Simulation summary

HISS predicts that the (10-10) surface of LaRuIn (P-62m) (12.9 Å film) has a computed band-gap energy of 0.00 eV.
MACE-MPA-0 (machine-learned potential) predicts that a Mn substitutional on Cr (Mn(Cr)) in triclinic Hf₂Cr₂C₃ (P1̄) (1 in 10) has a substitutional energy of 0.10 eV.
HISS predicts that a (001) slab of calcium peroxide (about 14 Å thick) has a computed smallest direct gap of 4.943 eV.
DFT-LDA predicts that Sc5CO5 (C2/m) has a DOS near EF (about ±0.4 eV) of 0.183 states/eV per atom.